According to Stillinger-Weber (force field), Hg5S4Se (space group R3m, rhombohedral) has a shear modulus (Hill average) of 22.96 GPa, a Young's modulus (Hill average) of 61.59 GPa, an elastic constant C11 of 98.52 GPa, an elastic constant C12 of 49.86 GPa, an elastic constant C13 of 46.09 GPa and an elastic constant C33 of 101.6 GPa.
At the GGA-PBE level, TiWSn6 (space group C2/m, monoclinic) shows a density of 8.646 g/cm³, a mean distance to the nearest neighbour of 2.956 Å, a lattice constant a of 10.20 Å, a lattice constant b of 5.070 Å, a lattice constant c of 7.555 Å and a β of the conventional cell of 111.9 °.
According to PET-OMat-S (machine-learned potential), Pt4CoAl3 (space group P3m1) has an elastic constant C44 of 55.87 GPa.
At the revTPSS level, CaCdAsBr (space group Pmm2, orthorhombic) (at 2 gigapascals) shows a volume of 24.6 Å³ per atom.